DFT results

* Nb$_{3}$Ni (#223): hybrid DFT (HSE06) (remark: doubtful: it includes the strain energy of another functional's geometry) formation energy -0.03 eV/atom
* HfPtSSe$_{3}$ (#156): HSE06+D3 volume 22.9 Å³/atom
* MgPb$_{4}$Te$_{2}$S$_{2}$Se (#12): hybrid DFT (HSE06) volume 28.5 Å³/atom
* Ta3Mn2Fe (P4/mmm): MACE-MPA-0 (machine-learned potential) elastic constant C44 94.35 GPa, Poisson's ratio (Hill average) 0.315, longitudinal speed of sound in a polycrystal 5.296 km/s, transverse speed of sound in a polycrystal 2.753 km/s, elastic Debye temperature 377.7 K
* ordered InP$_{0.5}$As$_{0.5}$ (#122): DFT-LDA shear modulus (Hill average) 30.55 GPa, Young's modulus (Hill average) 79.16 GPa, elastic constant C11 91.29 GPa, elastic constant C12 51.14 GPa, elastic constant C13 51.28 GPa, elastic constant C33 90.90 GPa
* Sn$_{2}$GePb$_{5}$ (#35): PET-OMAD-S (machine-learned potential) volume 37.1 Å³/atom
* C$_{4}$O$_{6}$ (#14): DSH computed band gap 7.12 eV
* LaYO3 (P21/m): r²SCAN+D3(BJ) formation energy -3.71 eV/atom
* MgZrIrMn (F-43m): AM05 density of states within about 0.2 eV of the Fermi level 1.071 states/eV per atom, mean Fermi velocity 2.385 10⁵ m/s, spin polarisation near the Fermi level -52.59 %, largest spin moment on one atom 3.444 μB
* LiTiNO (#59): SevenNet-l3i5 (machine-learned potential) lowest optical phonon at the zone centre (negative if imaginary) 78.94 cm⁻¹
* Co7Al (Fm-3m): PET-OMat-S (machine-learned potential) (remark: without LO-TO splitting) highest zone-center phonon 364 cm-1
* TiRhCu (#15), +4.5% biaxial strain in the (010) plane: MACE-MPA-0 (machine-learned potential) volume 15.0 Å³/atom
* GaAlB3N5 (R3m), at 10 GPa: PET-OMAD-S (machine-learned potential) lowest optical phonon at the zone centre (negative if imaginary) 157.1 cm⁻¹
* CaSiF6 (Fm-3m), on the lattice of CaTiF6: DFT-LDA lowest optical phonon at the zone centre (negative if imaginary) 92.55 cm⁻¹, mean electronic relative permittivity 1.819, long-wavelength refractive index (mean over directions) 1.349, birefringence (extraordinary less ordinary index) 0.000
* SnGe3Se2Te2 (R3m): vdW-DF-cx computed band gap 0.50 eV
* CsIrTe$_{2}$ (#166), +2.25% uniaxial strain along [0001]: PET-OMat-S+D3(BJ) (machine-learned potential) volume 30.6 Å³/atom
* ordered Ga$_{0.5}$In$_{0.5}$S (#160): DFT (r2SCAN) volume 21.8 Å³/atom
* BaAg$_{2}$SiSe$_{4}$ (#23): DFT (PBEsol) lowest optical phonon at the zone centre (negative if imaginary) 29.08 cm⁻¹
* Ti$_{2}$Ta$_{2}$Ru (#139): DFT (PBEsol) bulk modulus 189 GPa
* Cu$_{2}$GeSTe$_{2}$ (#44), +3% uniaxial strain along [001]: DFT (PBEsol) volume 23.4 Å³/atom
* W$_{4}$Nb$_{7}$Mo (#139): SevenNet-l3i5 (machine-learned potential) (remark: without LO-TO splitting) highest zone-center phonon 199 cm-1
* ordered Hf$_{2}$In$_{0.5}$Ga$_{0.5}$C (#187): DFT (r2SCAN) resistivity at 300 K 15.8 μΩ cm
* MgZn$_{2}$Se$_{3}$ (#36): DFT (r2SCAN) computed smallest direct gap 2.415 eV
* BaCaAuAs (#216): SCAN computed smallest direct gap 1.049 eV